Computed values

* clean W(110) surface after uptake of 10.6 S atoms/nm², removal of one surface atom as W(g), simulation cell with a 0.85 nm² cross-section parallel to the surface: RPBE//r2SCAN+rVV10 (remark: not checked against measurements; an upper bound) removal energy at the easiest site found, with any ligands taken from the surface 8.06 eV